First-principles data

compound & symmetry & system & experiment & functional & remark & result \\
\hline
CoAuSn8 & C222 & - & - & SevenNet-0 (machine-learned potential) & - & K$_{0}$ 52 GPa \\
MnCo2Pd & P4mm & - & - & PBE & - & formation energy from the elements 0.0 eV atom⁻¹ \\
InSc$_{3}$O$_{6}$ & R3 & - & - & PBEsol & - & ρ 4.863 g cm⁻³; ⟨d$_{NN}$⟩ 2.062 angstrom; a 5.352 angstrom; cell length c 14.27 angstrom; average of the 6 shortest interatomic distances from the Sc site 2.120 angstrom \\
Hf$_{5}$ZrN$_{6}$ & P2/m & +1% [010] uniaxial strain & - & LDA & - & density of electronic states g(E) within roughly 0.4 eV on either side of the Fermi level 0.296 states/eV per atom \\
SiO$_{2}$ (silica) & Fd$\bar{3}$m & +1.2% [001] uniaxial strain & - & PBEsol & doubtful & hole conductivity effective mass (directional harmonic mean) 1.397 mₑ \\
NbMoO5 & Amm2 & at 4 GPa & - & PBE & - & largest O–ligand distance in the first coordination shell 2.082 angstrom; relative change in volume ΔV/V$_{0}$ -2.127 % \\
TaNbO$_{5}$ & Cm & - & - & PBEsol & - & formation energy from the elements -2.8 eV atom⁻¹ \\
MoReTe$_{4}$ & P$\bar{6}$m2 & at a pressure of 1 GPa & - & rev-vdW-DF2 & - & a 3.563 angstrom; cell length c 13.54 angstrom; ρ 8.839 g cm⁻³; ⟨d$_{NN}$⟩ 2.714 angstrom; distance from tellurium to the closest atom in its first coordination shell 2.693 angstrom; largest Te–ligand distance in the first coordination shell 2.734 angstrom \\
PdCuPtSn & F-43m & - & - & SevenNet-l3i5 (machine-learned potential) & - & cell volume per atom 16 Å³/atom \\
Pb3PSb & Pmm2 & - & - & PBEsol & - & cell volume per atom 34 Å³/atom \\
TiS$_{2}$ (titanium disulfide) & - & free-standing 2D crystal & - & PBE & - & ⟨d$_{NN}$⟩ 2.429 angstrom; height difference Δz between the highest and lowest atoms 2.837 angstrom; a 3.415 angstrom; average of the 6 shortest interatomic distances from the Ti site 2.429 angstrom \\
Li2NbOsO6 & R3 & -1.2% biaxial strain in the (0001) plane & - & SevenNet-0 (machine-learned potential) & - & strain energy 1.595 meV/atom; average in-plane stress (σ$_{xx}$ + σ$_{yy}$)/2 (tensile > 0) -2.009 GPa \\
ordered Mg$_{0.6}$Zn$_{0.4}$O & C2/m & +3% [001] uniaxial strain & - & PBE & - & electron effective mass 0.28 mₑ \\
ZrPtSe$_{4}$ & P2/c & biaxially strained by +1% in the (100) plane & - & PBE+D3(BJ) & - & a 5.868 angstrom; lattice constant b 7.209 angstrom; cell length c 6.460 angstrom; ρ 7.323 g cm⁻³; ⟨d$_{NN}$⟩ 2.569 angstrom; distance from platinum to the closest atom in its first coordination shell 2.527 angstrom \\
RbBiO2 & R-3m & - & - & PBEsol & - & calculated VBM–CBM gap 0.8 eV \\
antiperovskite Sc3AlC & Pm-3m & - & a = 4.48 Å (perovskite) & PBEsol & - & ρ 3.238 g cm⁻³; ⟨d$_{NN}$⟩ 2.419 angstrom; a 4.467 angstrom; average of the 2 shortest interatomic distances from the Sc site 2.234 angstrom \\